r2SCAN+rVV10 with HSE06 band edges predicts that V(110) bonded to Al2O3(01−12) (corundum structure) has a Schottky barrier height for electrons of 3.52 eV.

r2SCAN+rVV10 with HSE06 band edges gives zinc-blende BeTe(111)B with a fcc Au(111) overlayer, lattice match 3 (remark: this method failed a lab check: a barrier's change between two metals on one substrate) a Schottky barrier height for electrons of 1.83 eV and a Schottky barrier height for holes of 0.555 eV.

r2SCAN with HSE06 band edges predicts that PdSi deposited on Si(110) has a Schottky barrier height for electrons of 0.639 eV and a Schottky barrier height for holes of 0.480 eV.

r2SCAN+rVV10 with HSE06 band edges predicts that trirutile MgSb2O6(100) with a cubic TiRu(100) overlayer (remark: this method failed a lab check: a barrier's change between two metals on one substrate) has a Schottky barrier height for electrons of -0.230 eV and a Schottky barrier height for holes of 3.50 eV.